First-principles data

We ran DFT (r2SCAN) on an O atom (bonded to 1 In, 1 Ga and 1 Zn; 3.71 Å from the defect) at an O vacancy holding one H (charge +1; as H on metal; the missing O was bonded to 1 In, 1 Ga and 1 Zn; nearest metals In at 2.1 Å, Zn at 2.4 Å, Ga at 3.3 Å, In at 3.5 Å and Zn at 3.7 Å) in low-density a-InGaZnO4 (ρ = 5.24 g/cm³) (remark: such values missed their lab check; a learned potential made the glass; includes a lasting rearrangement of the glass) and found that its electric quadrupole coupling constant C_Q of the O-17 nucleus is 5.70 MHz and its η (EFG) is 0.22.